Computed values

| crystal | space group | method | adsorption energy of whole CO2 in RPBE [eV] |
|---|---|---|---|
| (11-2) In$_{2}$Tl$_{2}$PtPd$_{3}$Ba$_{2}$ surface | Pm | RPBE | -0.39 |
| (11-2) In$_{2}$Tl$_{2}$AuPt$_{3}$BaK surface | Pm | RPBE | -0.33 |